Simulation summary

With r2SCAN, we obtain for Zr on Hf's site next to interstitial N in monoclinic HfO2 (space group P21/c) (charge -1, on the O site with 3 Hf at 2.04 to 2.14 Å) a Bader effective charge of an individual O atom at a distance of 3.7 Å from the defect center of -1.29 e, a Bader effective charge of an individual O atom at a distance of 3.9 Å from the defect center of -1.29 e, a Bader effective charge of an individual O atom at a distance of 4.2 Å from the defect center of -1.36 e and a Bader effective charge of an individual Hf atom at a distance of 4.3 Å from the defect center of 2.64 e.

Calculations on hydrogen at an interstitial site next to yttrium replacing zirconium in baddeleyite (ZrO2) (charge 0, atom: O with 1 H at 0.98 Å, 2 Zr at 2.17 to 2.27 Å, 1 Y at 2.27 Å and 1 O at 2.58 Å, 1.0 Å from the defect) with r2SCAN yield a QTAIM atomic charge of O in the ground state of -1.38 e and a Δq_Bader(O) relative to the pristine bulk of -0.08 e.

Calculations on germanium replacing aluminum next to germanium replacing aluminum in corundum (Al2O3) (net charge 0 e) with r2SCAN yield an average partial charge from Bader analysis of 3 oxygen atoms 1.6 Å away from the defect center of -1.52 e, an average partial charge from Bader analysis of 3 oxygen atoms 2.8 Å away from the defect center of -1.60 e, an average partial charge from Bader analysis of 2 aluminum atoms 2.8 Å away from the defect center of 2.52 e, an average partial charge from Bader analysis of 3 oxygen atoms 2.9 Å away from the defect center of -1.55 e, an average partial charge from Bader analysis of 3 aluminum atoms 3.0 Å away from the defect center of 2.52 e and an average partial charge from Bader analysis of 2 oxygen atoms 4.6 Å away from the defect center of -1.68 e.

With r2SCAN on r2SCAN+rVV10 geometries, we obtain for a surface O atom (bonded to H and Si, and to Mg of the adsorbate; level with the adsorbate-free surface's top heavy atom) beside the adsorbed product of the step O-Mg(EtCp)* + O3 → O-Mg(EtCpO3)* (earlier: Mg(EtCp)2 binds at O-H and loses EtCp as EtCpH) on α-cristobalite SiO2(101) with 4.9 single silanols per nm² (coverage 0.61 per nm²) (remark: the product may have lower forms) an atoms-in-molecules (AIM) charge on O in the ground state of -1.46 e and a Bader charge on core-ionised O, counting the hole's positive charge of -1.02 e.